Simulation summary

At the optB88-vdW level, substitutional Re on the Ta site in TaMoS2Se2 (P-6m2, hexagonal) (1 in 4) shows a substitution energy E_sub of 1.0 eV.
According to PET-OMat-S+D3(BJ) (machine-learned potential), substitutional Si on the Al site in In2GaAlP4 (P3m1, trigonal) (1 in 4) has a substitution energy E_sub of 1.3 eV.
According to PET-OMat-S (machine-learned potential), substitutional Zr on the Hf site in HfPtSe3Te (P3m1, trigonal) (1 in 4) (remark: doubtful: it includes the strain energy of another functional's geometry) has a substitution energy E_sub of -0.1 eV.
According to PBE+D3(BJ), substitutional I on the Se site (site 1 of 3) in Al2Se3 (aluminum selenide) (Cc, monoclinic) (1 in 18) (remark: doubtful: it includes the strain energy of another functional's geometry) has a substitution energy E_sub of 1.6 eV.
According to DFT-PBE, Al substituting for Ge in WMoGeSi3 (P4mm) (1 in 4) has a substitution energy E_sub of -0.6 eV.
According to DFT (r2SCAN), substitutional Ge on the P site in In4PAs2Sb (P3m1, trigonal) (1 in 4) has a substitution energy E_sub of 1.0 eV.
At the PET-OMAD-S (machine-learned potential) level, Si substituting for Ga in Cu2GaScO4 (P-3m1) (1 in 4) shows a substitution energy E_sub of -0.7 eV.
According to DFT-PBE, substitutional F on the C site in NbMo2CN2 (P3m1, trigonal) (1 in 4) has a substitution energy E_sub of 0.6 eV.
According to PET-OMat-S (machine-learned potential), substitutional C on the Ge site in GeSi5 (P-1, triclinic) (1 in 4) has a substitution energy E_sub of 1.6 eV.
According to DFT-PBEsol, substitutional O on the N site in Hf3AlN (Cmcm, orthorhombic) (1 in 6) has a substitution energy E_sub of -1.2 eV.
At the SevenNet-0 (machine-learned potential) level, substitutional Hg on the Ga site (site 3 of 3) in ordered Al0.5Ga0.5As (Cm, monoclinic) (1 in 9) shows a substitution energy E_sub of 1.0 eV.
According to PET-OMat-S (machine-learned potential), substitutional Ag on the Ir site (next to 3 Ga and 6 Th) in ThIrGa (P31m, trigonal) (1 in 9) has a substitution energy E_sub of 1.8 eV.
According to DFT-PBE, substitutional Ta on the W site (site 1 of 3) in ordered WSe1.5Te0.5 (Cm, monoclinic) (1 in 8) (remark: doubtful: it includes the strain energy of another functional's geometry) has a substitution energy E_sub of -1.0 eV.
According to DFT (r2SCAN), W on a lattice site in Nb (niobium) (Im-3m, cubic) (1 in 32) (remark: doubtful) has a substitution energy E_sub of -0.1 eV.
According to DFT-PBEsol, substitutional Se on the Cl site in ordered RbCl0.5I0.5 (P4/mmm, tetragonal) (1 in 8) has a substitution energy E_sub of 3.0 eV.
According to AM05, substitutional Cd on the Li site in CsLi2Cl3 (Cmcm, orthorhombic) (1 in 8) (remark: doubtful: it includes the strain energy of another functional's geometry) has a substitution energy E_sub of 3.5 eV.
At the r2SCAN+D3(BJ) level, Cl substituting for S (site 3 of 3) in Hf2S3Se (P3m1) (1 in 12) shows a substitution energy E_sub of 0.1 eV.
According to DFT (r2SCAN), Cl substituting for O (next to 3 Cd and 1 Zn) in CdZnO2 (R3m) (1 in 14) has a substitution energy E_sub of 1.4 eV.
According to DFT-PBEsol, F substituting for O (site 2 of 8) in Mg3Zn5O8 (Pm) (1 in 16) has a substitution energy E_sub of 0.5 eV.
At the SevenNet-l3i5 (machine-learned potential) level, substitutional In on the Sn site (next to 4 Ge) in ordered Sn0.5Ge0.25Si0.25 (P3m1, trigonal) (1 in 16) shows a substitution energy E_sub of 0.3 eV.
At the DFT-PBE level, substitutional Al on the Zn site (6-fold site) in Zn2Mn3O8 (P63mc, hexagonal) (1 in 4) (remark: doubtful: it includes the strain energy of another functional's geometry) shows a substitution energy E_sub of -3.7 eV.
According to DFT (r2SCAN), substitutional S on the N site (site 2 of 6) in InAl2N3 (Cm, monoclinic) (1 in 18) (remark: doubtful) has a substitution energy E_sub of 3.2 eV.
According to LAK, substitutional Cl on the S site (site 1 of 5) in Sn3S5Se (P3m1, trigonal) (1 in 20) (remark: doubtful: it includes the strain energy of another functional's geometry) has a substitution energy E_sub of -0.1 eV.
According to DFT (r2SCAN), substitutional Sb on the Si site (next to 1 Co and 3 Ni) in Co2NiSi6 (P-3m1, trigonal) (1 in 24) has a substitution energy E_sub of 1.9 eV.